Computed values

Q: What does DFT (r2SCAN) give for the W-Co compound WCo<sub>5</sub> [#65]?
A: The formation energy is 0.14 eV per atom.